1. Nb2PtAl3 in #194, (10-10) slab, film thickness 4.5 Å: HSE06 work function 4.2 eV
2. HfTaGe in I4/mmm, Si substituting for Ge, 1 in 10: HSE06 density of electronic states g(E) within roughly 0.4 eV on either side of the Fermi level 0.339 states/eV per atom
3. Sr2PdAg in #225, (110) slab, film thickness 13.2 Å: GGA-PBEsol calculated band-gap energy 0.0 eV
4. rhombohedral chromium(III) iodide, 2D slab, thickness of 2 layers: vdW-DF2 EA 4.7 eV
5. MnB2TiO6 in #148: r²SCAN highest spin magnetic moment among all atomic sites 4.407 Bohr magnetons
6. In2Cu2Sn in #15, (001) slab, film thickness 8.6 Å: HSEsol density of electronic states g(E) within roughly 0.2 eV on either side of the Fermi level 0.355 states/eV per atom
7. Co3Ni4Al7 in #6, neutral vacant cobalt site (Va_Co) (site 2 of 3), supercell of 28 atoms: LDA density of electronic states g(E) within roughly 0.4 eV on either side of the Fermi level 0.529 states/eV per atom
8. V5Mn6Ge in #65, (010) slab, film thickness 18.1 Å: r²SCAN+rVV10 (remark: doubtful) work function 4.7 eV
9. GaAl2PSb2 in #8, tellurium at the phosphorus position (Te_P), on 1 of 6 sublattice sites: HSE06 (remark: doubtful: it includes the strain energy of another functional's geometry) substitution energy E_sub 1.3 eV
10. Ba2CoN2, film, in (001) orientation,, ≈13-Å-thick layer, indices in the ordered crystal's lattice basis: GGA-PBEsol work function 1.4 eV
11. thortveitite-type yttrium pyrosilicate: r²SCAN+D3(BJ) calculated widest band gap in the vicinity of the Fermi level 5.482 eV, calculated ε(lowest unoccupied) − ε(highest occupied) 5.482 eV
12. indium disilicate in #227, cobalt at the indium position (Co_In), on 1 of 8 sublattice sites: HSE06 calculated ε(lowest unoccupied) − ε(highest occupied) 1.672 eV, cell spin magnetic moment 4 Bohr magnetons, highest spin magnetic moment among all atomic sites 3.104 Bohr magnetons
13. LaNiCuSi2 in #119: r²SCAN average volume per atom 17 Å^3/atom
14. Hf5Co2Sb in #69, neutral vacant antimony site (Va_Sb), 32-atom cell, chemical potentials of the pure elements: vdW-DF2 (remark: doubtful: it includes the strain energy of another functional's geometry) formation energy E_f 2.6 eV
15. In8Sn3 in #12, (110) slab, film thickness 13.0 Å: r²SCAN+D3(BJ)-ATM calculated band-gap energy 0.0 eV
16. NaLiTi2Ir2Sn2 in P-4m2: WC calculated band-gap energy 1.0 eV
17. CdInPSe in R3m, (11-20) surface, 6.3 Å film: vdW-DF valence band maximum below the vacuum level 5.5 eV
18. Ag3ZnIn8 in Pm-3m: PET-OMat-S (machine-learned potential) frequency of the lowest Γ-point optical mode (negative values denote imaginary frequencies) 49.71 cm⁻¹
19. TiPdNiSn in F-43m: GGA-PBEsol (remark: without LO-TO splitting) ω_max(Γ) 194 cm⁻¹
20. 4Hb-TaSe2 in P63/mmc, Br substituting for Se (site 2 of 2), 1 in 32: r²SCAN+SOC (remark: doubtful: the cells may differ in a second way, such as a distortion that only some of them made, so their differences needn't come from the stated change) density of electronic states g(E) within roughly 0.4 eV on either side of the Fermi level 0.461 states/eV per atom
21. SnGeSi4 in P3m1, neutral Ge vacancy (next to 1 Ge and 3 Si), 36-atom cell: r²SCAN+SOC density of electronic states g(E) within roughly 0.4 eV on either side of the Fermi level 0.157 states/eV per atom
22. YAu2Ga2 in #139, (100) slab, film thickness 4.0 Å: LDA density of electronic states g(E) within roughly 0.2 eV on either side of the Fermi level 0.658 states/eV per atom
23. chalcopyrite AgTlS2: GGA-PBEsol average volume per atom 25 Å^3/atom
24. Sr2AgZn4Ga3 in #115, neutral zinc self-interstitial (Zn_i), supercell of 30 atoms: GGA-PBEsol density of electronic states g(E) within roughly 0.4 eV on either side of the Fermi level 0.412 states/eV per atom